## tetragonal hafnium dioxide, -1.5% biaxial strain in the (110) plane
DFT-r2SCAN results
out-of-plane strain ε⊥ for the (110) orientation: 0.592 %

## Cd₂HgS₂Te (space group P3m1)
DFT-r2SCAN results
ρ: 5.965 g/cc
average nearest-neighbour interatomic distance: 2.589 Å
unit-cell edge length a: 4.325 Å
cell length c: 10.60 Å
average distance from the Hg site to its 4 nearest neighbors: 2.669 Å

## Cl₅Cs₂Tl (space group I4mm)
AM05 results
hole effective mass (harmonic mean over directions): 2.508 m_0

## AuLaPdTi₂ (space group I4mm), on the lattice of LaTi2PdRh
DFT-r2SCAN results
computed energy band gap: 0.00 eV

## Al2RuCu (space group Fm-3m)
PET-OMat-S (machine-learned potential) results
remark: without LO-TO splitting
highest phonon wavenumber at q = 0 (without LO–TO splitting): 310 cm^-1

## SiTiV (space group I4/mmm)
DFT-HSE06 results
remark: without LO-TO splitting
highest phonon wavenumber at q = 0 (without LO–TO splitting): 435 cm^-1

## Hf₃InTi (space group Imm2)
DFT (LDA) results
remark: doubtful: it includes the strain energy of another functional's geometry
E_f: -0.07 eV atom⁻¹

## silicon ditelluride (SiTe₂) (space group I4̄2d)
DFT-r2SCAN results
E_f: -0.09 eV atom⁻¹

## PtSe₆SnTi (space group P3m1), +3.6% biaxial strain in the (0001) plane
r2SCAN+D3(BJ) results
cell volume per atom: 23.9 Å3/atom

## V9Ti2Re (space group Cmmm), +1% biaxial strain in the (010) plane
DFT-PBEsol results
average DOS within approximately ±0.4 eV of the Fermi level: 1.483 states/eV per atom
energy difference ΔE with respect to the unstrained lattice: 1.957 meV atom⁻¹
average in-plane stress (tensile positive): 1.863 GPa

## ordered Cs₀.₅K₁.₅AuBi (space group Pm)
DFT-r2SCAN results
remark: doubtful
static k value: 13.7

## ordered GeS₀.₅Te₀.₅ (space group Cm), +1% biaxial strain in the (001) plane
DFT-PBEsol results
remark: without LO-TO splitting
highest phonon wavenumber at q = 0 (without LO–TO splitting): 212 cm^-1

## Mg₅Y (space group Cmmm), +3.6% shear strain between [001] and [100]
DFT-PBEsol results
remark: without LO-TO splitting
highest phonon wavenumber at q = 0 (without LO–TO splitting): 236 cm^-1

## wurtzite BAs (space group P63mc), -0.5% biaxial strain in the (10-10) plane
GFN1-xTB (tight binding) results
computed energy band gap: 1.96 eV
expt.: unstrained BAs (F-43m): band gap 1.8 eV (approximate value)

## AgCl₆Cs₂Rh (space group P3̄m1)
DD-RSH-CAM results
computed lowest direct bandgap: 5.191 eV

## ordered InSe₀.₅S₀.₅ (space group Pmn2₁)
PET-MAD-S 1.6 (machine-learned potential) results
cell volume per atom: 26.2 Å3/atom